DFT results

With r²SCAN+rVV10//rev-vdW-DF2, we obtain for cyclo[C(CH(CH3)2)CH2CH2CH(CH3)CH2CH2](ads) → cyclo[C(CH(CH3)2)CH2CH2CH(CH3)CH2CH](ads) + H(ads) on Ru(0001) (remark: not checked against measurements) a reaction energy (each species adsorbed separately) of -0.84 eV. Calculations on the reaction MoCl3* → MoCl2* + Cl* on Mo(111) with RPBE//rev-vdW-DF2 (remark: this method puts whole depositions too far uphill) yield a reaction energy (each species adsorbed separately) of -0.14 eV.